| Compound | Space group | System | Theory | Remark | Result |
|---|---|---|---|---|---|
| Ru(0001) surface with a 1/4 ML p(2×2) oxygen adlayer in hcp hollow sites | - | C atom (bonded to 3 H and Si; C-Si 1.86 Å; one of 2 alike) of intact adsorbed SiMe3(NMe2), coverage = 0.99/nm2 | r²SCAN+rVV10 | - | bond length C-H 1.09 Å; height above the adsorbate-free surface's top heavy atom 2.9 Å |
| Pt2Si (diplatinum silicide) | I4/mmm | tensile axis ∥ [110], all other σ_ij = 0 | r²SCAN | past the peak, where the crystal may have given way | strain energy (at 2.5% tensile strain) 8.9 meV/atom |
| gaseous GeI3 | - | name: triiodogermyl radical | ωB97M-V//ωB97X-D3(BJ) | not checked against measurements | vertical ionization energy 8.32 eV; adiabatic ionization energy 7.65 eV; adiabatic electron affinity 3.81 eV |
| a-SiO2 slab with 4.1 surface OH per nm² | - | reaction O-H* + HfCpCl3 → O-HfCl3* + CpH (HfCpCl3 = trichloro(cyclopentadienyl)hafnium) at a full inhibitor layer of bis(dimethylamino)dimethylsilane (bound by SiMe2(NMe2)2 + H* → SiC4H12N* + C2H7N; 2.1 per nm²), less one molecule per cell,, 1.45 nm² supercell, gas pressure 10 Pa | transition-state theory on rev-vdW-DF2//r²SCAN+rVV10 | not checked against measurements; one patch of a glass that a learned potential made; the reference layer relaxed to a lower form; the slab has a lower form; with estimated vibrations | log10 of the rate constant of the reaction from the adsorbed state in s⁻¹ (250 °C) -3.3 |
| fcc Cu(111) / 4 atomic planes of fcc Al(111) / fcc Cu(111) junction | - | stack listed bottom to top, 9:7:9 surface unit cells, maximum strain 1%, twist between close-packed rows of successive crystals 19° then 19°, leads aligned | r²SCAN | an idealized interface | interlayer spacing (between the lower Cu and the Al) 2.15 Å; shortest Cu-Al distance (between the lower Cu and the Al) 2.37 Å |
| amorphous TiO2 with 4.1 OH per nm² | - | inhibitor layer of pyridine (bound by pyridine + H* → C5H6N*), 1.46 nm² cell | HSE06-D3(BJ)//r²SCAN+rVV10 | r2SCAN+rVV10 missed its lab check on layers' densities and losses; one patch of a glass that a learned potential made | reaction energy per added molecule (from 0 to 0.7 per nm²) -1.61 eV |
| TaN | P-6m2 | F migration by the interstitial mechanism | RPBE on rescaled r²SCAN geometries | not checked against measurements; a lower path may have been missed | migration barrier for diffusion along [001] (without zero-point energy) 3.34 eV; migration barrier for diffusion along [001] (with zero-point energy from r2SCAN) 3.31 eV |
| GaP (gallium monophosphide) | P63mc | prismatic stacking fault on (11-20), 1/2[1-101] translation across the fault plane | r²SCAN | - | expansion normal to the fault 0.224 Å |
| beta-carborundum | - | complex of hydrogen in an interstitial position and a missing silicon atom, 3C polytype, charge 0, spin 3/2, about C3v symmetry, nucleus: H with 1 C at 1.10 Å, part of the defect, 2.54 Å from the atom with the most spin | HSE06 | a state with opposed spins is lower; not HSE06's ground state | isotropic ¹H hyperfine coupling a 4.04 MHz; axial ¹H hyperfine coupling b (A∥ = a + 2b) 2.75 MHz; net spin on the atom (in its Voronoi cell) 0.097 electrons; net s spin on the atom (in its PAW sphere) 0.003 electrons; net p spin on the atom (in its PAW sphere) 0.004 electrons |
| monoclinic hafnium(IV) oxide | - | boron in an interstitial position, spin state with total moment 0 μB for defect charge +1 and 1 μB for defect charge 0 | HISS | one charge is never the lowest (negative U); from an extrapolated curve; such barriers missed their lab check, and real ones can be far lower | classical capture barrier from the configuration-coordinate curves (electron capture at charge +1) 0.02 eV; Marcus capture barrier (electron capture at charge +1) 0.04 eV |
| RhSi (rhodium monosilicide) | Pnma | free-standing 0.32 nm thick (001) film, atomic layers: 4, termination: Si on Rh (both surfaces), as-cut outer layer spacing: 0.93 Å | PBEsol + non-self-consistent spin-orbit coupling on rescaled r²SCAN geometries | the relaxation wasn't fully converged; functionals differ widely on its moments | density of states at the Fermi level 1.69 states/(eV atom) |
| V_W in a-W4N | - | averaged over sites | r²SCAN | not checked against measurements; a learned potential made the glass; sites were chosen for an easy hop of the host's atom | barrier for a neighbouring W atom to hop in 0.80 eV |